With DFT (LDA), we obtain for MgCdSn2O6 in R3 a mean electron mass of 0.24 m_e.
Calculations on barium hydride iodide in P4/nmm with DFT-r2SCAN yield a mean electron mass of 0.46 m_e.
With SCAN, we obtain for Sc2InBiO6 in Cm a mean electron mass of 1.42 m_e.
Calculations on BaTeF6 in Fdd2 (+2% uniaxial strain along [010]) with optB88-vdW (remark: doubtful) yield a mean electron mass of 3.99 m_e.
With DFT-r2SCAN, we obtain for PbSi4C5 in R3m (-3.6% biaxial strain in the (0001) plane) (remark: doubtful: the gap is so narrow that the bands may be inverted) a mean electron mass of 0.40 m_e.
Calculations on Cs2SnBr3I3 in R3m (+2% biaxial strain in the (11-20) plane, other dimensions held) with DFT-r2SCAN yield a mean electron mass of 0.36 m_e.
Calculations on Ga2B2N3As in Pmm2 (at 1 GPa) with DFT (LDA) yield a mean electron mass of 0.23 m_e.
Calculations on ordered Zr0.25Ti0.75O2 in C222 with DFT-PBE yield a mean electron mass of 0.64 m_e.